Calculated properties

PbCa₄Te₅ in I4/mmm, (100)-oriented surface, 9.0 Å thick by PBEsol -> electron affinity χ 3.28 eV